Computed values

At the RPBE on rescaled r2SCAN geometries level, a free-standing 1.5 nm diameter [110] nanowire of AlPt (No. 198) (84 atoms/cell, cell formula Al42Pt42) (remark: not checked against measurements) shows an energy per atom relative to the bulk crystal at 0 K of 0.407 eV atom⁻¹ and an excess energy per unit nominal surface area at 0 K of 1.64 J/m^2.